When intermediate 1 in the scission of the Al-P bond of AlP (cluster model Al(OH)₂(H₂O)-PH₂) by HF in an aqueous medium (3 further explicit waters, etchant at 1 mol/L, a path on which the metal first binds the new group; at this point: with the bond whole and a new group other than water on the metal) is calculated with B3LYP-D4/C-PCM, the internuclear distance of the scissile Al–P bond to the leaving group is 2.352 angstrom, the Al-F bond length (entering group) is 1.724 angstrom and the ∠(new ligand–central atom–leaving group) is 115 degrees.
We ran B3LYP-D4/C-PCM on the second transition state of Al-P bond breaking during aqueous etching of AlP with HBr (modeled by the Al(OH)₂(H₂O)-PH₂ cluster) (3 further explicit waters, etchant at 1 mol/L, its parts already together, a path on which the metal first binds the new group; at this point: Al-Br forms) and found that its internuclear distance of the scissile Al–P bond to the leaving group is 2.605 angstrom, its abs(ν_imag) is 116 cm^-1, its aluminum–bromine separation along the forming bond is 3.213 angstrom and its bond angle between the attacking and departing groups is 75 degrees.